With r2SCAN+rVV10, we obtain for a surface Si atom (bonded to O and 2 C, and to O of the adsorbate; 1.9 Å below the adsorbate-free surface's top heavy atom) beside reacted benzaldehyde (turned into C8H9O (with CH3 from the slab, on Si)) on a-SiO2 capped with 2.1 trimethylsiloxy and 2.1 OH groups per nm² (adsorption density 0.69 nm⁻²) (remark: one small patch, and a learned potential made the glass; the surface is metastable, as it has a lower form; other products may be lower) a d(Si–O) of 1.69 Å, a d(Si–C) of 1.85 Å and a surface–adsorbate Si–O bond length of 1.63 Å.
With r2SCAN+rVV10, we obtain for a surface Si atom (bonded to O and 2 Si, and to O of the adsorbate; 1.5 Å below the adsorbate-free surface's top heavy atom) beside reacted SO2 (inserted into a surface Si-Si bond) on Si(100)(2×1) with 0.5 ML OH and 0.5 ML H paired on each dimer, with OH confined to one side of the row (adsorption density 0.85 nm⁻²) (remark: the surface is metastable, as it has a lower form; other products may be lower) a d(Si–O) of 1.65 Å, a minimum bond distance r_min(Si–Si) of 2.34 Å, a max. Si-Si bond distance of 2.35 Å and a surface–adsorbate Si–O bond length of 1.69 Å.